## MoSSe (space group P3m1), +1% biaxial strain in the (0001) plane
PBE+D3(BJ) results
volume: 18.7 Å³ per atom